Computed values

compound	symmetry	theory	remark	electron effective mass m* [m0]
barium metaniobate	#55	DFT-PBEsol	-	0.92
KLaO2	P63/mmc	DFT-PBEsol	doubtful	0.99
RbLiH₂I₄	#23	HISS	-	0.36
MgHgZnCdTe4	Cm	DFT-r2SCAN	-	0.10
Cd₂In₂O₅	#160	DFT-HSE06	-	0.20
In₃GaTeSeS₂	#8	PBEsol+D3(BJ)	-	0.10
magnesium tantalate	#12	HLE16	doubtful	1.69
La₆Cu₂SiGeSe₁₄	#143	DFT-PBEsol	-	0.76
MgB2S4	I4/m	M11-L	-	0.64
AgSbS	#12	DFT-HSE06	doubtful: the gap is so narrow that the bands may be inverted	0.23
CsKS	F-43m	PBEsol+SOC	-	0.35
SrScF₅	#2	DFT-PBEsol	doubtful	3.72
Ag₂LiAsTe₂Se₂	#5	DFT-HSE06	-	0.42
stannite Cu2ZnSiS4	I-42m	AK13	-	0.37
Rb2CuBr3Cl	Amm2	DFT-r2SCAN	not the ground state; doubtful	1.45
potassium tellurite	#9	DFT-PBEsol	-	1.45